crystal & observed & functional & computed bandgap [eV] \\
\hline
cinnabar-type mercury selenide & HgSe (F-43m): band gap = 0.0 eV (zero-gap material) & GW (G₀W₀@PBE) & 1.08 \\